{"compound": "fluorinated (-111)-oriented slab of monoclinic HfO2 with 18.3 × 10¹⁴ fluorine atoms per cm²", "system": "reaction Hf* + F* + Hdmae(g) → Hf(dmae)* + HF(g) (dmae = 2-dimethylaminoethoxide) at a top Hf atom (originally bonded to 6 F; already out on the surface, 6.3 Å from its lattice site), in a rebuilt form of the surface, 1.31 nm² cell", "method": "r2SCAN+rVV10", "remark": "not checked against measurements; the surface has many rebuilt forms, and lower ones may exist; the surface is metastable, as it has a lower form", "reaction energy of the ligand uptake step [eV]": -0.85}
{"compound": "amorphous form of ZrF4", "system": "reaction Zr(C2H5)3* + F* + C2H6(g) → Zr(C2H5)4* + HF(g) at a top Zr atom (originally bonded to 6 F), 1.39 nm² cell", "method": "r2SCAN+rVV10", "remark": "not checked against measurements; one site of one small amorphous model", "reaction energy of the ligand uptake step [eV]": 3.08}
{"compound": "HfF4(-111)", "system": "reaction Hf* + F* + SiH4(g) → HfH* + SiH3F(g) at a top Hf atom (originally bonded to 6 F), 1.78 nm² cell", "method": "r2SCAN+rVV10", "remark": "not checked against measurements", "reaction energy of the ligand uptake step [eV]": 0.96}
{"compound": "α-AlF3(01-12) at the hexacoordinated surface site", "system": "reaction Al(CH3COO)2* + F* + CH3COOH(g) → Al(CH3COO)3* + HF(g) at a top Al atom (originally bonded to 6 F), 1.92 nm² cell", "method": "r2SCAN+rVV10", "remark": "not checked against measurements; a state may be metastable", "reaction energy of the ligand uptake step [eV]": 0.15}